At the r2SCAN meta-GGA level, a N_O center in MgCoO₃ (R3̄) (1 in every 24 substituted) (remark: doubtful: the result may have an error that comes from the set-up or the analysis) shows a mean dopant–neighbour distance over the 4 closest atoms of 1.995 Å.

At the HSE06 hybrid DFT level, a Sb_N center in baddeleyite-type TaNO (1 in every 16 substituted) (remark: doubtful: the result may have an error that comes from the set-up or the analysis) shows a mean dopant–neighbour distance over the 4 closest atoms of 2.547 Å.

According to r2SCAN meta-GGA, an O_N center (next to 2 Al and 2 Ga) in Ga₂Al₂NP₃ (Pm) (1 in every 4 substituted) (remark: doubtful: a label or description may not fit the structure that was computed) has a mean dopant–neighbour distance over the 4 closest atoms of 2.252 Å.

According to r2SCAN meta-GGA, a Cl_Se center (site 3 of 3) in Cu₂ZnSiSe₄ (Pmn2₁) (1 in every 16 substituted) (remark: doubtful: the cells may differ in a second way, such as a distortion that only some of them made, so their differences needn't come from the stated change) has a mean dopant–neighbour distance over the 4 closest atoms of 2.882 Å.

According to r²SCAN+D3(BJ), a Te_S center (4-fold site) in Bi₂OS₂ (Cmme) (1 in every 12 substituted) (remark: doubtful: the cell, or its vacuum, may be too small for this result) has a mean dopant–neighbour distance over the 4 closest atoms of 2.990 Å.

At the r²SCAN+rVV10 level, a Li_Mo center in molybdite (MoO₃) (25% Li doping) shows a mean dopant–neighbour distance over the 4 closest atoms of 1.990 Å and a per-atom volume change ΔV/V0 of 2.936 %.

At the r2SCAN meta-GGA level, a Br_Cu center in CuBC₄N₄ (P4̄3m) (1 in every 4 substituted) shows a mean dopant–neighbour distance over the 4 closest atoms of 2.541 Å and a per-atom volume change ΔV/V0 of 5.586 %.

At the r2SCAN meta-GGA level, Mg substituting for Au in Au3TaSe4 (P-43m) (1 in 12) shows a mean dopant–neighbour distance over the 4 closest atoms of 2.557 Å and a per-atom volume change ΔV/V0 of 1.384 %.